| crystal | space group | system | theory | result |
|---|---|---|---|---|
| AuGeTe₄ | #12 | (010) plane strained biaxially by +1.2% | r²SCAN | mean density of states in a window of roughly ±0.2 eV centred on EF 0.482 states/eV per atom; elastic strain energy 1.221 meV per atom; average in-plane stress (σxx + σyy)/2 (tensile > 0) 0.535 GPa |
| CSi₂Sn₅ | #156 | 2 GPa | r²SCAN | mean density of states in a window of roughly ±0.2 eV centred on EF 0.181 states/eV per atom |
| molybdenum monoarsenide (MoAs) | #187 | keeping the MoP lattice | DFT-LDA | mean density of states in a window of roughly ±0.2 eV centred on EF 0.380 states/eV per atom; mean magnitude of the group velocity on the Fermi surface 6.318 10⁵ m/s |
| WGe | P213 | -4.5% uniaxial strain along [111] | r²SCAN | mean density of states in a window of roughly ±0.2 eV centred on EF 0.577 states/eV per atom; elastic strain energy 33.57 meV per atom; σ_uniaxial (tensile > 0) -15.42 GPa |
| ordered LaAs₀.₇₅Sb₀.₂₅ | #65 | - | r²SCAN | mean density of states in a window of roughly ±0.2 eV centred on EF 0.049 states/eV per atom |
| Ge₂NiPtSi₂ | #166 | ε_[0001] = +1.2%, uniaxial | optPBE-vdW | mean density of states in a window of roughly ±0.2 eV centred on EF 0.341 states/eV per atom |
| CuPd₂Sn | #123 | - | HSE | mean density of states in a window of roughly ±0.2 eV centred on EF 0.361 states/eV per atom; mean magnitude of the group velocity on the Fermi surface 7.136 10⁵ m/s |
| NiSn | #194 | ε_[0001] = +1.5%, uniaxial | r²SCAN | mean density of states in a window of roughly ±0.2 eV centred on EF 0.507 states/eV per atom; mean magnitude of the group velocity on the Fermi surface 7.188 10⁵ m/s; elastic strain energy 1.545 meV per atom; σ_uniaxial (tensile > 0) 1.987 GPa |
| CGeSi | #44 | uniaxial [100] strain of +3%, laterally clamped | r²SCAN | mean density of states in a window of roughly ±0.2 eV centred on EF 0.017 states/eV per atom; elastic strain energy 11.24 meV per atom; σ_uniaxial (tensile > 0) 8.281 GPa |
| B₂La₂NiPdRh₄ | #139 | ε_[001] = -1.5%, uniaxial | rev-vdW-DF2 | mean density of states in a window of roughly ±0.2 eV centred on EF 0.149 states/eV per atom |
| TaTe₄W | #160 | - | rVV10 | mean density of states in a window of roughly ±0.2 eV centred on EF 0.543 states/eV per atom |
| AuC₂SiTa₄ | #187 | - | r²SCAN | mean density of states in a window of roughly ±0.2 eV centred on EF 0.381 states/eV per atom |